First-principles data

## B2 MgAu in Pm-3m, (110) surface, 6.9 Å film
PBEsol results
mean distance to the nearest neighbour: 2.783 Å
distance between the film's outermost nuclei: 4.716 Å
shortest distance between two atoms: 2.738 Å

## hexagonal trilithium phosphide in P6₃/mmc, (101̄0) slab, 7.3 Å thick
PBEsol results
mean distance to the nearest neighbour: 2.333 Å
distance between the film's outermost nuclei: 5.931 Å
shortest distance between two atoms: 2.254 Å

## Ni₃In₂Bi₂ in C2/m, (110) slab, 11.9 Å thick
PBE results
mean distance to the nearest neighbour: 2.613 Å
distance between the film's outermost nuclei: 10.94 Å
shortest distance between two atoms: 2.567 Å

## Sn₂Pt₂Se₃S₅, freestanding sheet
PBE results
mean distance to the nearest neighbour: 2.478 Å
height between the outermost atoms: 3.146 Å
lattice constant a: 7.389 Å
lattice constant b: 12.76 Å
mean distance from S to its 3 nearest neighbours: 2.490 Å
mean distance from Se to its 3 nearest neighbours: 2.649 Å